DFT results

compound, symmetry, case, functional, remark, result
In2GeSiO7, Cm, +3% shear deformation between [100] and [010], PBEsol, -, nearest-neighbor distance averaged over all atoms 1.764 Å; shortest center-to-vertex distance in the O coordination polyhedron 1.613 Å; longest center-to-vertex distance in the O coordination polyhedron 1.762 Å
Si3C, R3m, -, PBEsol, "doubtful: the k-mesh, or the interpolation on it, may be too coarse; without LO-TO splitting", highest optical phonon frequency at Γ 706 1/cm